{"formula": "Ru(cyclo[CCHCHCHCH]) adsorbed on Ru(0001)", "xc": "RPBE//rev-vdW-DF2", "remark": "the same calculation in rev-vdW-DF2 missed its lab check", "formation energy (against Ru(s), CH4(g) and H2(g)) [eV]": 7.20}